(101)-oriented alpha-cristobalite SiO2 with 4.9 Q3 Si-OH surface sites per nm², band of the torsion of OH bonded to Si (mixed with the Mo-C stretch of C bonded to Mo and O; one mode per cell) at the reacting site after the step Mo(CO)6 → Mo(CO)5* + CO, 1.6 nm² per periodic cell by GGA-PBEsol (remark: not checked against measurements; the product may have lower forms; less sure, as it couples to atoms that were held) => infrared intensity per cell for polarization perpendicular to the surface 0.2 km/mol